Calculated properties

## BiZr4Te3 [P-6m2]
r2SCAN+D4 results
bulk modulus: 98 GPa

## yttrium orthoaluminate [P6₃cm]
DFT-HSE06 results
calculated least direct gap: 5.71 eV
calculated band gap with spin-orbit coupling: 5.71 eV
density: 4.69 g/cm³
energy above competing phases: 92 meV/atom
experiment: YAlO3 (orthorhombic, Pnma): density = 5.35 g/cm³ (single crystal, undoped)

## YMn₂GeC (112) surface [Cmcm]
DFT-r2SCAN results
work function: 4.10 eV

## Hg₃BeS₄ (102) surface [I4̄2m]
DFT-r2SCAN results
remark: on (102), next to Hg and S
barrier to splitting gaseous H2 in r2SCAN: 0.876 eV
transition-state energy for splitting H2 in r2SCAN: 0.88 eV
energy of H2's fragments side by side in r2SCAN: 0.04 eV

## matlockite-type barium fluoride chloride [P4/nmm], interstitial H atom
r2SCAN+rVV10, against HSE06's band edges results
defect's deepest level, from the nearer band edge: 2.49 eV
defect's donor level, below the conduction-band bottom: 2.49 eV
defect's acceptor level, above the valence-band top: 4.33 eV
formation energy of interstitial H⁺ at the valence-band top: -1.43 eV

## CuAu-type InGaP₂
DFT-HSE06 results
calculated band gap: 1.75 eV
experiment: Ga0.5In0.5P (alloy, F-43m): band gap = 1.9 eV (298 K, direct, random alloy (disordered Ga/In))

## LiMnI₃ [R3̄]
r2SCAN+rVV10 results
formation energy: -1.00 eV per atom

## Na₂VO₃ [Pnma]
DFT-r2SCAN results
energy of a vacancy of O in a face: 5.27 eV